First-principles data

With r2SCAN+rVV10, we obtain for ZnAl₂GeSb₄ in P222₁ a lattice thermal conductivity along a at 300 K by the Boltzmann equation in r2SCAN of 22.49 W/(m K), a lattice thermal conductivity along b at 300 K by the Boltzmann equation in r2SCAN of 20.76 W/(m K), a lattice thermal conductivity along c at 300 K by the Boltzmann equation in r2SCAN of 24.30 W/(m K), a free path beyond which half of the heat is carried at 300 K by the Boltzmann equation in r2SCAN of 613.4 nm, a mean lattice thermal conductivity with one isotope of each element at 300 K by the Boltzmann equation in r2SCAN of 23.06 W/(m K) and a share of the heat-carrying phonons' scattering that is by four-phonon collisions at 300 K by the Boltzmann equation in r2SCAN of 14.6 %.
Calculations on CaPt₃O₆ in C2/m with r2SCAN yield a lattice thermal conductivity along a at 300 K by the Boltzmann equation in r2SCAN of 22.05 W/(m K), a lattice thermal conductivity along b at 300 K by the Boltzmann equation in r2SCAN of 27.09 W/(m K), a lattice thermal conductivity along c at 300 K by the Boltzmann equation in r2SCAN of 9.32 W/(m K), a free path beyond which half of the heat is carried at 300 K by the Boltzmann equation in r2SCAN of 70.9 nm, a mean lattice thermal conductivity with one isotope of each element at 300 K by the Boltzmann equation in r2SCAN of 18.57 W/(m K) and a share of the heat-carrying phonons' scattering that is by four-phonon collisions at 300 K by the Boltzmann equation in r2SCAN of 5.4 %.